DFT results

1. orthorhombic Ba2MnVO6 (Pmm2): DFT-PBEsol magnetic moment 0.35 μB per atom